Calculated properties

clean (100) surface of TiN, reaction MoOCl4 → MoOCl3* + Cl* at a full inhibitor layer of acetylacetone (enol) (bound by Hacac → C5H7O2* + ½ H2; 3.4 per nm²), surface cell area 1.78 nm² | r2SCAN+rVV10 (remark: its electronic state is in doubt) | Bader charge of the reacting Ti atom at the transition state: 1.91 e | Bader charge of the reacting Mo atom at the transition state: 2.08 e | Bader charge of the reacting Cl atom at the transition state: -0.73 e